DFT results

Task: estimate the r²SCAN with hybrid band edges result for a-SiO1.45N0.36/Si3Ge (remark: a learned potential made the glass; this method failed its lab check).
Answer: conduction-edge offset (insulator minus the semiconductor) 3.09 eV and valence-edge offset (barrier for holes from the semiconductor into the insulator) 3.392 eV

Q: What does r²SCAN with HSE06 band edges give for the Sc3CoC4–ZnO(0001) interface (remark: this method failed its lab check)?
A: The n-type Schottky barrier is -0.09 eV and the p-type Schottky barrier is 2.59 eV.

Q: What does r²SCAN with HSE06 band edges give for the LuSi–Si(001) interface, with B segregation (remark: this method failed its lab check)?
A: The n-type Schottky barrier is 0.33 eV and the p-type Schottky barrier is 0.79 eV.

Task: estimate the r²SCAN+rVV10 result for bcc Ta(110) grown on tetragonal V3B2(201).
Answer: work per unit area to separate the interface into two free surfaces 5.54 J m⁻², smallest cross-interface atomic separation 2.32 Å and contact potential Vc 0.31 eV

Q: What does r²SCAN+rVV10 give for Sn(100) on top of orthorhombic perovskite-structured YAlO3(100)?
A: The equilibrium interface separation deq is 2.27 Å.

Q: What does r²SCAN+rVV10 give for Cu(111) on top of monoclinic tungsten trioxide-structured WO3(001) (remark: this method failed a lab check: a work of adhesion's change between two substrates)?
A: The reversible work per unit area to separate the interface into two free surfaces is 0.78 J m⁻², the work of adhesion (limited to the metal's work of cohesion) is 0.78 J m⁻² and the wetting angle is 125 degrees.

Q: What does r²SCAN with HSE06 band edges give for LaSi2 on AlGaAs2(001) (remark: this method failed a lab check: a barrier's change between two contacts on one III–V crystal; this method failed a lab check: a barrier's change between two nitrides or other such compounds on Si or Ge)?
A: The n-type Schottky barrier is 1.00 eV and the p-type Schottky barrier is 0.74 eV.

Task: estimate the dielectric-dependent PBE0 result for a-Nb0.8Si0.2O1.75N0.44/4H-SiC (remark: a learned potential made the glass).
Answer: calculated insulator bandgap Eg 4.023 eV